Calculated properties

Rh on Si's site in CoSi2 [Fm-3m] was studied in r2SCAN meta-GGA, where its Bader charge of Rh equals -0.32 e, its magnetic moment of Rh equals 0 μB, its relaxation volume equals 3.5 Å³, its shortest Rh-Co distance equals 2.33 Å and its shortest Rh-Si distance equals 2.68 Å.

Within HSE06 on r2SCAN geometries, an O atom (bonded to 4 In; 3.96 Å from the defect) at interstitial H (charge +1; as a hydroxyl; nearest metals Ga at 2.5 Å, In at 2.6 Å, In at 2.9 Å, In at 3.0 Å and In at 3.1 Å) in amorphous In-Ga oxide (In:Ga = 3:1) (remark: such values missed their lab check; a learned potential made the glass) is found to have a quadrupole coupling C_Q of ¹⁷O of 2.59 MHz.

Zr(NEtMe)4 adsorbed on hydroxylated β-Ga2O3(010), with 5.8 terminal OH and 5.8 bridging OH per nm² (undissociated, 0.49 molecules/nm²) was studied in r2SCAN+rVV10 (remark: at best metastable, as a reacted form is lower in r2SCAN+rVV10), where its shortest bond from adsorbate Zr to surface O equals 2.45 Å, its shortest hydrogen bond (O-H···N, from the surface's H to the acceptor) equals 1.78 Å, its largest change in Zr-N bond length on adsorption equals 0.072 Å and its largest change in C-N bond length on adsorption equals 0.019 Å.

Within harmonic transition-state theory on RPBE//rev-vdW-DF2, the reaction Si3H8* → SiH3SiH2* + SiH3* on Si-terminated tetragonal MoSi2(112) precovered with 3.6 (Cp) per nm² (cell cross-section 1.65 nm^2) (remark: the barrier may be too high, as the path starts above the reactants' lowest state; the layer rearranges into a higher form than its reference, and a lower one may exist; the search may have missed a lower arrangement of the layer; the reactant is unbound in this method, so this means little) is found to have a log10 of the forward rate constant in s⁻¹ (200 °C) of -15.7, a log10 of the forward rate constant in s⁻¹ (300 °C) of -11.0 and a log10 of the forward rate constant in s⁻¹ (400 °C) of -7.7.

the gas-phase ligand-exchange reaction NiCl$_{2}$ + Al(C$_{2}$H$_{5}$)$_{3}$ → Ni(C$_{2}$H$_{5}$)Cl + Al(C$_{2}$H$_{5}$)$_{2}$Cl was studied in ωB97X-D3(BJ), where its Ni-C distance (new bond in the first product) equals 1.84 Å, its Ni-C Mayer bond order (new bond in the first product) equals 1.03, its Hirshfeld charge on the Ni in the first product equals 0.14 e, its Al-Cl distance (new bond in the second product) equals 2.11 Å, its Al-Cl Mayer bond order (new bond in the second product) equals 1.14 and its Hirshfeld charge on the Al in the second product equals 0.56 e.

A C atom (in C12H31GaN3; bonded to 2 H, N and C; C-N 1.49 Å, C-C 1.51 Å; one of 2 alike) of reacted Ga(NEt2)3 (turned into C12H31GaN3 (with H from the slab, on O)) on (101) surface of α-cristobalite SiO$_{2}$ with a single-silanol density of 4.9 nm⁻² (adsorption density 0.61 nm⁻²) was studied in r2SCAN ΔSCF on r2SCAN+rVV10 geometries (remark: not checked against measurements; other products may be lower), where its core-level C 1s binding-energy shift (relative to C bonded to 2 H, N and C in gaseous Ga(NEt2)3) equals 0.88 eV, its initial-state part of the C 1s shift (relative to C bonded to 2 H, N and C in gaseous Ga(NEt2)3) equals 1.38 eV and its final-state (screening) part of the C 1s shift (relative to C bonded to 2 H, N and C in gaseous Ga(NEt2)3) equals -0.50 eV.

An O atom (bonded to 2 In and 2 Zn; 3.40 Å from the defect) at interstitial H (charge -1; as a hydroxyl; nearest metals Zn at 2.5 Å, In at 2.8 Å, Zn at 2.9 Å, Zn at 3.1 Å and In at 3.1 Å) in non-crystalline In-Zn oxide of metal composition In:Zn = 1:2 was studied in LAK on r2SCAN geometries (remark: such values missed their lab check; a learned potential made the glass; it may ionize in a larger cell; metals trap two of the electrons, and in HSE06 such forms are almost never as stable as charge +1), where its quadrupole coupling C_Q of ¹⁷O equals -3.83 MHz.

the reaction TiCp2(NH)* → TiCp(NH)* + (Cp)* on N/Ti-terminated TiN(100) was studied in harmonic transition-state theory on RPBE//rev-vdW-DF2, where its log10 of the forward rate constant in s⁻¹ (200 °C) equals 12.0, its log10 of the forward rate constant in s⁻¹ (300 °C) equals 12.3, its log10 of the forward rate constant in s⁻¹ (400 °C) equals 12.5 and its log10 of the backward rate constant in s⁻¹ (300 °C, per site at unit coverages) equals 9.7.

Vacancy-mediated K diffusion in Al$_{3}$Ru$_{2}$ [I4/mmm] (substitutional on the Al site, paired with an Al vacancy, chemical potentials limited by the elemental phases or spontaneous vacancy formation, competing compounds neglected) was studied in optB86b-vdW on r2SCAN geometries (remark: the same calculation in r2SCAN missed its lab check; an upper bound; diffusion in real samples may be far faster), where its activation energy of diffusion with equilibrium vacancies (Ru-rich) equals 2.77 eV and its activation energy of diffusion with equilibrium vacancies (Al-rich) equals 3.89 eV.

non-defect Ge–Ge bond near the interface of Ge(001) covered by GeO$_{2}$ (0.8 Å into the Ge from interface 2, at a site bonded to 3 Ge + 1 O) was studied in r2SCAN meta-GGA (remark: one site in one model; shallow levels aren't counted), where its stable charge across the gap of Ge equals 0.00 e.

An O atom (bonded to 2 In and 2 Zn; 2.69 Å from the defect) at an O vacancy with one H 2.3 Å away (charge -1; as H on metal; the missing O was bonded to 1 In and 2 Ga; the metals nearest to the vacant site are Ga at 1.5 Å, Zn at 1.6 Å, Zn at 2.3 Å, Ga at 2.5 Å and Ga at 3.0 Å) in amorphous form of InGaZnO$_{4}$ was studied in HSE06 on r2SCAN geometries (remark: such values missed their lab check; a learned potential made the glass; metals trap two of the electrons, and in HSE06 such forms are almost never as stable as charge +1), where its quadrupole coupling C_Q of ¹⁷O equals 2.66 MHz.

the Si(CH$_{3}$)$_{2}$(NH$_{2}$)$_{2}$ + NH$_{3}$ → Si(CH$_{3}$)(NH$_{2}$)$_{3}$ + CH$_{4}$ TS (protolysis, gas phase) (singlet-state reaction) was studied in ωB97X-D3(BJ), where its Si-C distance (breaking bond) equals 2.43 Å, its Si-C Mayer bond order (breaking bond) equals 0.53, its H-N distance (breaking bond) equals 1.16 Å, its H-N Mayer bond order (breaking bond) equals 0.58, its Si-N distance (forming bond) equals 1.88 Å and its Si-N Mayer bond order (forming bond) equals 0.70.

An O atom (bonded to 4 Zn; 2.98 Å from the defect) at two interstitial H from a split H2 (charge 0; as one H on metal and a hydroxyl; the metals nearest to either H are Zn at 1.6 Å, Zn at 1.7 Å, Zn at 2.5 Å, Zn at 2.5 Å and In at 2.7 Å) in amorphous In-Zn oxide (In:Zn = 1:3) was studied in r2SCAN meta-GGA (remark: not checked against measurements; a learned potential made the glass; includes a lasting rearrangement of the glass; with the core hole its sign may differ), where its initial-state O 1s binding-energy shift (relative to its element's mean in the defect-free film) equals 0.41 eV and its initial-state O 1s binding-energy shift (relative to the same atom without the defect) equals -0.01 eV.

Within r2SCAN meta-GGA, a Ga atom (with a share of the trapped electrons; neighbours O at 1.92, 1.92 and 1.97 Å; nearest metal Ga at 2.50 Å; 1.87 Å from the defect) at an O vacancy (charge 0; the missing O was bonded to 4 Ga; nearest metals Ga at 1.9 Å, Ga at 1.9 Å, Ga at 2.4 Å, Ga at 2.8 Å and Ga at 3.1 Å) in non-crystalline In-Ga oxide of metal composition In:Ga = 1:5 (remark: a learned potential made the glass; includes a lasting rearrangement of the glass) is found to have a gain of s electrons in the atom's sphere (relative to the same atom without the defect) of 0.18.

Within r2SCAN ΔSCF on r2SCAN+rVV10 geometries, a C atom (bonded to 3 H and C; 2.3 Å above the adsorbate-free surface's top heavy atom) of intact adsorbed Hf(NEtMe)4 on amorphous Al$_{2}$O$_{3}$ with a surface OH density of 7.2 nm⁻² (adsorption density 0.45 nm⁻²) (remark: its lab check passed, but had no case like this; one small patch, and a learned potential made the glass; the surface is metastable, as it has a lower form; at best metastable, as a reacted form is lower) is found to have a core-level C 1s binding energy (from the vacuum level of the adsorbate-free surface, calibrated to one measured line) of 289.63 eV.

The band of the symmetric C-H stretch of CH3 bonded to C (one mode per cell) at the reacting site after the step Ge-H* + Hf(NEtMe)4 → Ge-NEtMe* + HfH(NEtMe)3 on hydrogen-terminated germanium (100)-(2×1) with one hydrogen atom at each end of every dimer (supercell cross-section 1.3 nm²) was studied in rev-vdW-DF2 (remark: the product may have lower forms), where its mean length of the stretching bonds equals 1.102 Å.